Task: estimate the r²SCAN+rVV10 result for perovskite SrZrO₃ with 2 substitutional Ga_Zr and 1 V_O in 8 formula units (lowest-energy arrangement found, fully relaxed cell, Amm2) (remark: not checked against measurements).
Answer: effective coordination number of Zr 6, maximum Zr displacement from the ideal position 0.03 Å, mean distance between gallium and its coordinating neighbours 1.937 Å, shortest Ga–ligand distance 1.864 Å, effective coordination number of Ga 4.9 and maximum Ga displacement from the ideal position 0.17 Å

Task: estimate the r²SCAN+rVV10 result for perovskite BaZrO₃ with 2 substitutional Ta_Zr and 1 V_Ba in 8 formula units (most stable configuration found, cell and ions fully relaxed, R3̄m symmetry) (remark: not checked against measurements).
Answer: effective coordination number of Zr 5.9, maximum Zr displacement from the ideal position 0.06 Å, mean distance between tantalum and its coordinating neighbours 2.001 Å, shortest Ta–ligand distance 1.992 Å, effective coordination number of Ta 6 and maximum Ta displacement from the ideal position 0.01 Å